First-principles data

The Au(Si) defect in 4H-carborundum (4H polytype, charge -2, spin 1/2, on the hexagonal site of Si, about Cs symmetry, nucleus: Au with 4 C at 2.14 to 2.17 Å, part of the defect and with the most spin) was studied in HSE06 (remark: transition-metal guests' couplings missed their lab check; the orbital term is left out, and may be large), where its principal component of the ¹⁹⁷Au HFC tensor with the smallest absolute value equals -23.7 MHz, its middle-magnitude ¹⁹⁷Au hyperfine A-tensor eigenvalue equals -74.9 MHz, its principal component of the ¹⁹⁷Au HFC tensor with the largest absolute value equals -96.6 MHz and its ¹⁹⁷Au isotropic hyperfine coupling from core spin polarization equals -25.1 MHz.